Calculated properties

At the DD-RSH-CAM level, a Sn-on-Te substitution (Sn_{Te}) in Mg3CdTe4 in P-43m, no. 215 (an ordered alloy) shows a shortest Sn–Cd bond length, q = -1 of 2.72 Å, a Sn displacement from the ideal lattice site, charge state -1 of 0.23 Å, a shortest Sn–Mg bond length, q = -2 of 2.68 Å and a Sn displacement from the ideal lattice site, charge state -2 of 0.26 Å.